Calculated properties

initially bare monoclinic ZrO2(-111), after adsorbing 1.5 HBr per nm² (1.33 nm² cell) was studied in r2SCAN+rVV10 (remark: from a provisional projection), where its mean Br-Zr ICOHP (added Br bonded to 1 Zr) equals -2.88 eV and its mean Br-Zr bond order ICOBI (added Br bonded to 1 Zr) equals 0.52.
Within rev-vdW-DF2, the reaction Ru(chd)(CO)2* → Ru(chd)(CO)* + CO* on Ru(0001) (chd: 1,3-cyclohexadiene) (remark: this method puts whole depositions too far uphill) is found to have a reaction energy (each species adsorbed separately) of -0.08 eV.
L12 Al$_3$Sc was studied in RPBE//rev-vdW-DF2, where its harmonic enthalpy of formation at 298 K equals -0.437 eV/atom.
An O atom (bonded to 2 In and 1 Ga; 1.82 Å from the defect) at interstitial H (charge -1; as a hydroxyl; nearest metals In at 2.4 Å, In at 2.5 Å, Ga at 2.6 Å, Zn at 2.7 Å and Zn at 2.8 Å) in amorphous In-Ga-Zn-O (In:Ga:Zn = 3:1:2) was studied in LAK on r2SCAN geometries (remark: such values missed their lab check; a learned potential made the glass; metals trap two of the electrons, and in HSE06 such forms are almost never as stable as charge +1), where its quadrupole coupling C_Q of ¹⁷O equals 4.68 MHz.